MgLaRhSi2 (I-4m2); r2SCAN meta-GGA; resistivity at 300 K 25.4 μΩ cm